Simulation summary

Ta2CrCu (P4/mmm, #123) was studied in PBEsol, where its lowest zone-centre optic mode frequency (negative when imaginary) equals 95.30 cm^-1.
LiCd2ScTe4 (I-42m, #121) was studied in HSE06 (remark: doubtful: it includes the strain energy of another functional's geometry), where its formation energy per atom equals -0.9 eV/atom.
Nb2Ni5Al (Pmmm, #47) was studied in PET-OMat-S (machine-learned potential) (remark: doubtful: it relaxed to a cell whose proportions differ from the given one's by over 8%), where its atomic volume equals 13 Å3/atom.
Ca3Ni8In (R3m, #160) (at 15 GPa) was studied in SG4, where its theoretical band gap Eg equals 0.0 eV.
Within MACE-MPA-0 (machine-learned potential), Sc2CuO4 (I4/mmm) is found to have a formation energy per atom of -2.7 eV/atom.
bct Sn (I4/mmm, #139) was studied in PBEsol, where its K0 equals 56 GPa. When it is measured, the bulk modulus is 56.65 GPa (body-centered tetragonal, high-pressure phase, extrapolated to zero pressure, diamond anvil XRD).
Within HSE06+D3(BJ), C10H10F6IN2P (C2/m) is found to have a theoretical band gap Eg of 4.7 eV.
Within HSE06, MoRh5 (Cmmm, #65) is found to have an atomic volume of 14 Å3/atom.